DFT results

Crystal & Space group & System & Functional & Remark & Result \\
\hline
wurtzite ZnO & P63mc, No. 186 & Ru_Zn, charge +1, spin 5/2, about C3v symmetry, nucleus: O with 3 Zn at 2.02 Å and 1 Ru at 2.05 Å, 2.05 Å from the atom with the most spin, mean of 4 alike & r2SCAN on HSE06 geometries & in a test radical the isotropic part was over 25% off the all-electron value & isotropic hyperfine parameter a for ¹⁷O -20.1 MHz; b(¹⁷O) in A∥ = a + 2b -2.07 MHz \\
alpha-quartz SiO2 & - & nearest-neighbor B_Si–Cu_i pair, charge -1, spin 1/2, about C2 symmetry, nucleus: O with 2 Si at 1.60 to 1.71 Å, 2.57 Å from the atom with the most spin, mean of 2 alike & PBEsol on HSE06 geometries & this charge is never the stable one & isotropic hyperfine parameter a for ¹⁷O -99.4 MHz; b(¹⁷O) in A∥ = a + 2b -23.1 MHz; ¹⁷O quadrupolar coupling constant C_Q -4.21 MHz; site spin magnetisation (Voronoi-cell integration) 0.151 electrons \\
m-HfO2 & - & W_i, charge +3, spin 1/2, about C1 symmetry, nucleus: O with 3 Hf at 2.12 to 2.40 Å and 1 W at 2.13 Å, 2.13 Å from the atom with the most spin & HSE06 & - & isotropic hyperfine parameter a for ¹⁷O -1.59 MHz; b(¹⁷O) in A∥ = a + 2b -4.03 MHz; ¹⁷O quadrupolar coupling constant C_Q -3.95 MHz; quadrupolar asymmetry parameter η_Q 0.79; site spin magnetisation (Voronoi-cell integration) 0.031 electrons; spin-up minus spin-down p occupation in the atom's PAW sphere 0.010 electrons \\
InGaZnO4 & P2/m, No. 10 & Re_Ga, Ga and Zn ordered in rows, charge +3, spin 1/2, about Cs symmetry, nucleus: O with 1 Re at 1.79 Å, 1 Ga at 2.07 Å and 1 Zn at 2.22 Å, 1.79 Å from the atom with the most spin, mean of 2 alike & r2SCAN on HSE06 geometries & in a test radical the isotropic part was over 25% off the all-electron value & isotropic hyperfine parameter a for ¹⁷O -4.83 MHz; b(¹⁷O) in A∥ = a + 2b -5.68 MHz \\
HfZrO4 & Pc, No. 7 & Si_Hf, polar orthorhombic phase, Hf and Zr in alternate (001) planes, charge +1, spin 1/2, about C1 symmetry, nucleus: O with 1 Hf at 2.04 Å, 1 Zr at 2.14 Å and 1 O at 2.31 Å, with the most spin & r2SCAN on HSE06 geometries & in a test radical the isotropic part was over 25% off the all-electron value & isotropic hyperfine parameter a for ¹⁷O -82.0 MHz; b(¹⁷O) in A∥ = a + 2b -104 MHz \\
rock-salt MgO & - & C_O, charge +3, spin 1/2, about Cs symmetry, nucleus: O with 6 Mg at 1.99 to 2.15 Å, 3.94 Å from the atom with the most spin, mean of 2 alike & HSE06 & this charge is never the stable one & isotropic hyperfine parameter a for ¹⁷O -0.88 MHz; b(¹⁷O) in A∥ = a + 2b -0.44 MHz; ¹⁷O quadrupolar coupling constant C_Q -0.42 MHz; quadrupolar asymmetry parameter η_Q 0.53; site spin magnetisation (Voronoi-cell integration) 0.002 electrons; spin-up minus spin-down p occupation in the atom's PAW sphere 0.001 electrons \\
sapphire (Al2O3) & - & nearest-neighbor Ge_Al–V_O pair, charge -2, spin 1/2, about C1 symmetry, nucleus: O with 3 Al at 1.77 to 1.85 Å, 2.41 Å from the atom with the most spin & HSE06 & - & isotropic hyperfine parameter a for ¹⁷O -88.5 MHz; b(¹⁷O) in A∥ = a + 2b -13.3 MHz; ¹⁷O quadrupolar coupling constant C_Q 2.54 MHz; quadrupolar asymmetry parameter η_Q 0.85; site spin magnetisation (Voronoi-cell integration) 0.095 electrons; atomic s spin population ρ_s (PAW sphere) 0.010 electrons \\
rutile TiO2 & P42/mnm, No. 136 & Fe_Ti, charge +2, spin 2, about Cs symmetry, nucleus: O with 1 Fe at 1.90 Å and 2 Ti at 1.95 to 2.00 Å, 1.9 Å from the atom with the most spin, mean of 2 alike & DD-PBE0 on HSE06 geometries & - & isotropic hyperfine parameter a for ¹⁷O -1.96 MHz; b(¹⁷O) in A∥ = a + 2b 3.07 MHz; ¹⁷O quadrupolar coupling constant C_Q -4.24 MHz; site spin magnetisation (Voronoi-cell integration) 0.067 electrons \\
β-Ga2O3 & C2/m & interstitial N, charge 0, spin 1/2, about C1 symmetry, nucleus: O with 1 N at 1.32 Å and 1 Ga at 1.90 Å, 1.32 Å from the atom with the most spin & HSE06 & - & isotropic hyperfine parameter a for ¹⁷O -27.7 MHz; b(¹⁷O) in A∥ = a + 2b -45.7 MHz; site spin magnetisation (Voronoi-cell integration) 0.246 electrons; atomic s spin population ρ_s (PAW sphere) 0.005 electrons; spin-up minus spin-down p occupation in the atom's PAW sphere 0.201 electrons \\
alpha-quartz GeO2 & - & H_i, charge 0, spin 1/2, about C1 symmetry, nucleus: O with 1 H at 0.98 Å and 1 Ge at 1.78 Å, 2.24 Å from the atom with the most spin & PBEsol on HSE06 geometries & this charge is never the stable one & isotropic hyperfine parameter a for ¹⁷O -195 MHz; b(¹⁷O) in A∥ = a + 2b -11.3 MHz; ¹⁷O quadrupolar coupling constant C_Q 7.20 MHz; site spin magnetisation (Voronoi-cell integration) 0.099 electrons \\
HfSiO4 & I41/amd & vacancy of Hf next to interstitial H, charge 0, spin 1/2, about C1 symmetry, nucleus: O with 1 Si at 1.61 Å and 2 Hf at 2.13 to 2.27 Å, 2.73 Å from the atom with the most spin & PBEsol on HSE06 geometries & this charge is never the stable one & isotropic hyperfine parameter a for ¹⁷O -0.58 MHz; b(¹⁷O) in A∥ = a + 2b -6.74 MHz; site spin magnetisation (Voronoi-cell integration) 0.040 electrons \\
4H-SiC & P63mc, No. 186 & nearest-neighbor P_Si–O_i pair, 4H polytype, charge 0, spin 1/2, on the hexagonal site of Si, about Cs symmetry, nucleus: O with 1 C at 1.41 Å and 1 P at 1.59 Å, part of the defect, 1.59 Å from the atom with the most spin & PBEsol on HSE06 geometries & this charge is never the stable one & isotropic hyperfine parameter a for ¹⁷O -63.6 MHz; b(¹⁷O) in A∥ = a + 2b -1.22 MHz; ¹⁷O quadrupolar coupling constant C_Q -9.26 MHz; site spin magnetisation (Voronoi-cell integration) 0.016 electrons \\
bixbyite In2O3 & - & Cu_In, charge -1, spin 1/2, on the In site with 6 O at a mean 2.19 Å, about C2 symmetry, nucleus: O with 3 In at 2.07 to 2.14 Å, 2.43 Å from the atom with the most spin, mean of 2 alike & DD-PBE0 on HSE06 geometries & - & isotropic hyperfine parameter a for ¹⁷O 2.86 MHz; b(¹⁷O) in A∥ = a + 2b -0.51 MHz; site spin magnetisation (Voronoi-cell integration) -0.003 electrons \\
baddeleyite (ZrO2) & - & Zr_i, charge -1, spin 1/2, about C1 symmetry, nucleus: O with 5 Zr at 2.12 to 2.34 Å, 4.71 Å from the atom with the most spin & HSE06 & - & isotropic hyperfine parameter a for ¹⁷O -14.5 MHz; b(¹⁷O) in A∥ = a + 2b -1.32 MHz; ¹⁷O quadrupolar coupling constant C_Q 1.46 MHz; quadrupolar asymmetry parameter η_Q 0.55; site spin magnetisation (Voronoi-cell integration) 0.005 electrons; atomic s spin population ρ_s (PAW sphere) 0.002 electrons \\
Si2N2O & Cmc21 & C on N's site next to interstitial H, charge -1, spin 1/2, about C1 symmetry, nucleus: O with 2 Si at 1.60 to 1.64 Å, 2.34 Å from the atom with the most spin & PBEsol on HSE06 geometries & this charge is never the stable one & isotropic hyperfine parameter a for ¹⁷O -41.7 MHz; b(¹⁷O) in A∥ = a + 2b -8.01 MHz; ¹⁷O quadrupolar coupling constant C_Q -4.95 MHz; site spin magnetisation (Voronoi-cell integration) 0.052 electrons \\
C-type Y2O3 & - & V_O, charge +1, spin 1/2, about C1 symmetry, nucleus: O with 4 Y at 2.24 to 2.34 Å, 4.54 Å from the atom with the most spin & HSE06 & - & isotropic hyperfine parameter a for ¹⁷O -8.09 MHz; b(¹⁷O) in A∥ = a + 2b -2.22 MHz; ¹⁷O quadrupolar coupling constant C_Q 0.63 MHz; quadrupolar asymmetry parameter η_Q 0.66; site spin magnetisation (Voronoi-cell integration) 0.033 electrons; atomic s spin population ρ_s (PAW sphere) 0.001 electrons \\